Calculated properties

With PET-OMat-S (machine-learned potential), we obtain for Pd<sub>5</sub>CuCd<sub>4</sub> (space group P4/mmm) an isotropic shear modulus μ (Hill approximation) of 40.26 GPa, a Young's modulus E in the Hill approximation of 108.3 GPa, an elastic constant C<sub>11</sub> of 152.8 GPa, an elastic constant C<sub>12</sub> of 86.22 GPa, an elastic constant C<sub>13</sub> of 107.3 GPa and an elastic constant C<sub>33</sub> of 139.9 GPa.
Calculations on Zr3As4 (space group I-43d) with PET-OMat-S (machine-learned potential) yield a heat of formation of -0.90 eV per atom.
With DFT-r2SCAN, we obtain for Sc<sub>4</sub>AlSeS<sub>2</sub> (space group P2/m) an avg. NN distance at the Al site (6 neighbors) of 2.739 Å.
With DFT-r2SCAN, we obtain for Ta<sub>2</sub>HfSiC<sub>4</sub> (space group P3m1) a theoretical density of 9.453 g/cc, a ⟨d<sub>NN</sub>⟩ of 2.014 Å, a lattice parameter along the a axis of 3.420 Å, a lattice constant c of 10.69 Å and an avg. NN distance at the Hf site (4 neighbors) of 2.138 Å.
With DFT-PBEsol, we obtain for CoMn<sub>2</sub>TaO<sub>6</sub> (space group P1) a lowest zone-center optical phonon frequency (negative if imaginary) of 122.0 cm-1.
With DFT-r2SCAN, we obtain for δ-WN (sheared by +6.75% between the [0001] and [1-100] axes) a near-Fermi-level density of states (DOS, window half-width ≈ 0.2 eV) of 0.523 states/eV per atom, an average band velocity magnitude at E<sub>F</sub> of 6.636 10⁵ m/s, a total energy per atom referenced to zero strain of 16.44 meV/atom and a shear stress τ of 7.491 GPa.
With DFT-HSE06, we obtain for ScGa<sub>2</sub>N<sub>3</sub> (space group Amm2) a calculated electronic band gap of 1.98 eV.
Calculations on Sr₄In₃AuN₄ (space group I4mm) (-1.5% (001) biaxial strain) with MACE-MPA-0 (machine-learned potential) yield a volume of 20.2 A^3/atom.
With DFT (LDA), we obtain for Ag8In3 (space group C2/m) (+1.2% shear strain between [100] and [010]) a near-Fermi-level density of states (DOS, window half-width ≈ 0.4 eV) of 0.278 states/eV per atom.
With DFT-r2SCAN, we obtain for Cr<sub>4</sub>Al<sub>11</sub> (space group P-1) (under 8 GPa) (remark: doubtful: the cells may differ in a second way, such as a distortion that only some of them made, so their differences needn't come from the stated change) a near-Fermi-level density of states (DOS, window half-width ≈ 0.4 eV) of 0.390 states/eV per atom, a spin polarization ratio near the Fermi energy of -24.52 % and a largest on-site spin moment of 1.116 μB.
With DFT-r2SCAN, we obtain for Ga<sub>4</sub>SbBi<sub>3</sub> (space group P-43m) a reflectivity R(λ = 589 nm) of 41.94 %, an optical constant k at λ = 589 nm of 1.981, an optical constant n at 193 nm of 0.791 and an optical constant k at λ = 193 nm of 2.153.
With optPBE-vdW, we obtain for HfPdAg (space group I4mm) (+1% strain along [110], no Poisson relaxation) a near-Fermi-level density of states (DOS, window half-width ≈ 0.2 eV) of 0.397 states/eV per atom, an average band velocity magnitude at E<sub>F</sub> of 5.160 10⁵ m/s, a total energy per atom referenced to zero strain of 1.349 meV/atom and a tension-positive uniaxial stress of 2.458 GPa.
Calculations on Re<sub>5</sub>Ga (space group Cmmm) with DFT-r2SCAN (remark: doubtful: it includes the strain energy of another functional's geometry) yield a heat of formation of 0.16 eV per atom.
Calculations on YSiTe<sub>3</sub> (space group P-31m) with MACE-MPA-0+D3(BJ) (machine-learned potential) (remark: without LO-TO splitting) yield an ω<sub>max</sub>(Γ) of 499 cm-1.
Calculations on Cu<sub>4</sub>In<sub>2</sub>Al<sub>2</sub>S<sub>6</sub>TeSe (space group P1) (under 1 GPa) with r2SCAN0 yield a calculated E<sub>g</sub> (direct) of 2.818 eV.
Calculations on Re<sub>3</sub>PtS<sub>4</sub>Te<sub>4</sub> (space group R3m) with MACE-MPA-0 (machine-learned potential) (remark: without LO-TO splitting) yield an ω<sub>max</sub>(Γ) of 398 cm-1.